r2SCAN+rVV10 predicts that a free-standing (101) film of 6 cation layers cut from anatase (I41/amd) TiO2 (2×1 cell, bare, doped with 1 Ce for Ti per 39 Å² cell, dopants in the outermost cation layer) (remark: this method missed its lab check) has an energy change on moving Ce from the film's middle to the site, negative if favorable of -1.026 eV per Ce.